Crystal & Space group & System & Functional & Result & measured \\
\hline
Al(OH)F2 & I4_1/amd & - & DFT-r2SCAN & heat of formation -2.93 eV/atom & - \\
Cd(VO)2(PO4)2 & P21/c & - & r2SCAN+U & density 4.08 g/cm3; formation energy with respect to competing phases -8 meV atom⁻¹ & - \\
KFeCl4 & P21/c & - & r2SCAN+U+rVV10 & maximum local magnetic moment 4.00 μ_B; net magnetization 0.00 T; energy change from FM to the most stable non-FM ordering -69.8 meV per magnetic atom & - \\
ScAlO3 (scandium aluminate) & R-3 & - & DFT-r2SCAN & calculated VBM–CBM gap 5.04 eV & - \\
LiU3Sb5 & P6_3/mcm & - & r2SCAN+rVV10 & maximum local magnetic moment 2.39 μ_B; net magnetization 0.12 T; unsigned degree of spin polarisation at E_F 17 %; energy change from FM to the most stable non-FM ordering -9 meV per magnetic atom & - \\
LiNiF3 & R3c & - & DFT-r2SCAN & calculated VBM–CBM gap 3.41 eV & - \\
NaAgAs2S4 & P1 & - & DFT-r2SCAN & V/N 22.1 Å³ per atom & - \\
Sc2Zr3Co13 & P3m1 & - & DFT-r2SCAN & heat of formation -0.20 eV/atom & - \\
K2NaAlP2 & Ibam & - & r2SCAN+rVV10 & calculated VBM–CBM gap 2.13 eV & - \\
Ca2VO4 & P4_2/ncm & - & r2SCAN+U & heat of formation -3.04 eV/atom & - \\
PtBrCl & P-1 & compare: mixture & RPBE & volume calculated with the RPBE functional 36.04 Å³ per atom; ΔE_f (RPBE) -0.303 eV/atom & - \\
NiInF6 & P312 & - & r2SCAN+U & heat of formation -2.30 eV/atom & - \\
Li5Ge2 & R-3m & - & DFT-PBE & V/N 15.0 Å³ per atom & - \\
PuS (plutonium monosulfide) & R-3m & - & DFT-r2SCAN & maximum local magnetic moment 4.88 μ_B; net magnetization 0.00 T; unsigned degree of spin polarisation at E_F 0.0 %; energy change from FM to the most stable non-FM ordering -137.3 meV per magnetic atom & - \\
Ba2LaTaO6 & I4/m & - & DFT-r2SCAN & density 7.09 g/cm3; cohesive energy (E_coh) 6.68 eV/atom & - \\
Li2MgGe & F-43m & - & DFT-r2SCAN & magnetic moment per atom 0.00 Bohr magnetons per atom & - \\
Ba2CaUO6 & Fm-3m & - & r2SCAN+U & heat of formation -3.37 eV/atom & Ba2CaUO6 (perovskite type): formation enthalpy -3295.8 kJ/mol, or -3.4159 eV/atom (298.15 K, solution calorimetry) \\
RbI2Cl & P4/mmm & - & rev-vdW-DF2 & magnetic moment per atom 0.00 Bohr magnetons per atom & - \\
CaMgNi6C2 & P4/mmm & - & DFT-PBE & V/N 11.7 Å³ per atom & - \\
Na2BeCoO4 & Pc & - & DFT-r2SCAN & density 3.19 g/cm3; formation energy with respect to competing phases 62 meV atom⁻¹; cohesive energy (E_coh) 4.54 eV/atom & - \\
K4Ac7Cl25 & Pm & - & HSEsol & calculated VBM–CBM gap 5.80 eV & - \\
La2Si2Te & P-6m2 & - & DFT-r2SCAN & density 5.75 g/cm3; formation energy with respect to competing phases 8 meV atom⁻¹; cohesive energy (E_coh) 5.10 eV/atom; DOS(E_F) 0.38 per eV per atom & - \\
Mn6Pt2N & P4/mmm & - & DFT-PBE & V/N 12.8 Å³ per atom & - \\
RbPbBiFe2S6 & C2/m & - & DFT-r2SCAN & magnetic moment per atom 0.00 Bohr magnetons per atom & - \\
FePdF6 & R-3 & - & r2SCAN+U & magnetic moment per atom 0.50 Bohr magnetons per atom & - \\
CrVBr4 & C2/c & - & r2SCAN+U & heat of formation -1.09 eV/atom & - \\
cubic thallium iodide & - & - & DFT-HSE06 & calculated E_g (direct) 2.57 eV & TlI (Cmcm): band gap 2.8 eV \\
LuO(OH) (lutetium oxyhydroxide) & Pnma & - & r2SCANh & calculated VBM–CBM gap 5.73 eV & - \\
LiMo3N2S4 & Cm & - & r2SCAN+rVV10 & magnetic moment per atom 0.00 Bohr magnetons per atom & - \\
Cs4Rb2Br3Cl3 & I4/mmm & - & DFT-HSE06 & calculated VBM–CBM gap 6.13 eV & - \\
9R perovskite barium metasilicate & - & - & DFT-PBE & heat of formation -2.71 eV/atom & BaSiO3 (P212121): formation enthalpy -1620.5 kJ/mol (298 K) \\
K2PdBrF3 & Pmc2_1 & - & r2SCAN+rVV10 & magnetic moment per atom 0.00 Bohr magnetons per atom & - \\